DFT results

| Crystal | Symmetry | Case | Functional | Result |
|---|---|---|---|---|
| orthorhombic SeTe₂Zn₃ | C222 | ε_biax = +1.5% in the (001) plane, all other strains zero | r²SCAN | hole conductivity effective mass (directional harmonic mean) 0.305 m₀; strain energy per atom 4.126 meV atom⁻¹; mean biaxial stress (tension positive) 1.884 GPa |
| monoclinic As₂BiCa₄Mg₂Sb | Cm | uniaxial [001] strain of +1%, laterally clamped | PBEsol | hole conductivity effective mass (directional harmonic mean) 0.413 m₀; strain energy per atom 0.449 meV atom⁻¹; σ (uniaxial, tension positive) 0.579 GPa |